Simulation summary

## 4H-SiC in P63mc
DFT (PBE) results
energy difference ΔE with respect to the P3m1 phase: -227.6 meV/atom